Simulation summary

tetragonal Ta3Nb5 (space group P4/mmm), (110) slab, top layer Ta3Nb5, then Ta3Nb5 by r2SCAN meta-GGA => perpendicular relaxation of the outermost tantalum atoms away from the slab's central plane -0.18 Å, perpendicular relaxation of the outermost niobium atoms away from the slab's central plane -0.07 Å
hexagonal TiCrAs (space group P-62m), (10-10) slab, top layer Ti, then As by r2SCAN meta-GGA => perpendicular relaxation of the outermost titanium atoms away from the slab's central plane -0.22 Å
cubic Zn4B6O12Te (space group I-43m), (110) slab, top layer a half-occupied layer of B, then 2 O by r2SCAN meta-GGA => perpendicular relaxation of the outermost boron atoms away from the slab's central plane -0.07 Å
alpha-Hf2O(PO4)2 (space group C2/m), (20-1) surface, ending in O over O and P by r2SCAN meta-GGA => perpendicular relaxation of the outermost oxygen atoms away from the slab's central plane -0.01 Å